Simulation summary

Q: What does BLYP give for FeRhNi (I4mm, no. 107)?
A: The net magnetization is 1.14 Bohr magnetons per atom.

Q: What does PBEsol give for MgCN2 (P63/mmc) (+2.25% shear strain between [1-100] and [0001])?
A: The strain energy Es is 0.046 meV atom⁻¹ and the τ is 0.073 GPa.

Q: What does PET-OMAD-S (machine-learned potential) give for Si6CSn4Ge (P1, no. 1)?
A: The volume per atom is 22.1 Å³ per atom.

Task: estimate the PBEsol result for Ni3CuPt2 (C2/m, no. 12).
Answer: alloy formation enthalpy from the R-3m parent compounds NiPt and NiCu 11.57 meV atom⁻¹, Poisson's ratio (Voigt–Reuss–Hill average) 0.335, polycrystalline longitudinal sound velocity 4.952 km s⁻¹, aggregate shear-wave velocity VS 2.464 km s⁻¹ and Debye characteristic temperature from elastic data 356.4 K

Task: estimate the HSE06 result for MnP-type nickel germanide (-3% equibiaxial strain in (001)) (remark: doubtful).
Answer: strain energy Es 21.90 meV atom⁻¹

Task: estimate the sX-LDA result for MgZn2Hg3Se4Te2 (Cm).
Answer: calculated electronic band gap 0.91 eV

Q: What does r2SCAN give for W4C3 (Cmmm, no. 65)?
A: The density of states N(E) averaged over approximately EF ± 0.2 eV is 0.332 states/eV per atom.

Q: What does r2SCAN give for La2NiTe (R-3m) (on the lattice of La2PtTe)?
A: The lowest q = 0 optical phonon frequency ν_opt (minus sign if imaginary) is 54.94 1/cm.